Computed values

| formula | case | functional | remark | desorption energy of the etch product [eV] |
|---|---|---|---|---|
| CoCl$_{2}$ (10-14) | reaction Co(NMe3)* + 2 Cl* → Co vacancy + CoCl2(NMe3)(g) at a top Co atom (originally bonded to 5 Cl), lateral cell area of 1.49 nm² | rev-vdW-DF2//r2SCAN+rVV10 | not checked against measurements | 1.86 |
| HfF$_{4}$(100) surface with one added formula unit of HfF$_{4}$ | reaction Hf(py)2* + 4 F* → HfF4(py)2(g) (py = pyridine) at the added Hf atom (originally bonded to 6 F), lateral cell area of 1.52 nm² | r2SCAN+rVV10 | not checked against measurements | 3.30 |
| Ru(0001) slab with an adatom | reaction Ru(CO)2* → Ru(CO)2(g) at the added Ru atom (originally bonded to 3 Ru), lateral cell area of 1.57 nm² | rev-vdW-DF2//r2SCAN+rVV10 | not checked against measurements; a state may be metastable; its electronic state is in doubt | 4.38 |
| fluorinated monoclinic HfO2(-111), with 18.3 F per nm² | reaction Hf(dmae)* + 3 F* → Hf vacancy + HfF3(dmae)(g) (dmae = 2-dimethylaminoethoxide) at a top Hf atom (originally bonded to already come out onto the surface, 6.3 Å from its site, and has 6 F), in a rebuilt form of the surface, 1.31 nm² cell | r2SCAN+rVV10 | not checked against measurements; the surface has many rebuilt forms, and lower ones may exist; the surface is metastable, as it has a lower form | 3.35 |
| a-Al$_{2}$O$_{3}$ with 7.2 F/nm² | reaction Al(NMe2)2* + F* → Al vacancy + AlF(NMe2)2(g) at a top Al atom (originally bonded to 2 O and 2 F), lateral cell area of 1.11 nm² | HSE06-D3(BJ)//r2SCAN+rVV10 | not checked against measurements; a state may be metastable; one patch of a glass that a learned potential made; the surface is metastable, as it has a lower form | 3.09 |
| β-ZrF$_{4}$(-111) slab | reaction ZrBr3* + F* → Zr vacancy + ZrFBr3(g) at a top Zr atom (originally bonded to 6 F), lateral cell area of 1.80 nm² | rev-vdW-DF2//r2SCAN+rVV10 | not checked against measurements; a state may be metastable | 1.29 |
| ScF3(100) at its fivefold site | reaction Sc(C2H5)* + 2 F* → Sc vacancy + ScF2(C2H5)(g) at a top Sc atom (originally bonded to 5 F), 1.62 nm² cell | rev-vdW-DF2//r2SCAN+rVV10 | not checked against measurements; the vacancy's form may be peculiar to r2SCAN+rVV10 | 4.62 |
| bare hexagonal La2O3(0001) | reaction La(OCH3)3* + 3 H* (on O) → La vacancy holding 3 H + La(OCH3)3(g) at a top La atom (originally bonded to 6 O), 1.20 nm² cell | r2SCAN+rVV10 | not checked against measurements | 4.81 |
| AlOF in amorphous form | reaction AlCl* + 2 F* → Al vacancy + AlF2Cl(g) at a top Al atom (originally bonded to 4 F and 2 O), reconstructed surface, 1.39 nm² cell | RPBE//r2SCAN+rVV10 | not checked against measurements; one site of one small amorphous model | 2.80 |
| fluorinated bixbyite In$_{2}$O$_{3}$(111) with 3.4 F/nm² | reaction InBr* + 2 F* → In vacancy + InF2Br(g) at a top In atom (originally bonded to 3 O and 3 F), lateral cell area of 1.78 nm² | ωB97M-V//r2SCAN+rVV10 | not checked against measurements | 6.38 |
| (10-10) surface of fluorinated wurtzite-type ZnO, 11.9 F atoms/nm² | reaction Zn(NMe3)2* + 2 F* → Zn vacancy + ZnF2(NMe3)2(g) at a top Zn atom (originally bonded to 4 F and 1 O), lateral cell area of 1.34 nm² | r2SCAN+rVV10 | not checked against measurements; a state may be metastable; the surface is metastable, as it has a lower form | 3.19 |
| bare beta-Ga$_{2}$O$_{3}$(010) | reaction GaCl3(CO)* + 3 H* (on O) → Ga vacancy holding 3 H + GaCl3(CO)(g) at a top Ga atom (originally bonded to 3 O), lateral cell area of 1.37 nm² | HSE06-D3(BJ)//r2SCAN+rVV10 | not checked against measurements; a state may be metastable; the surface is metastable, as it has a lower form | 2.63 |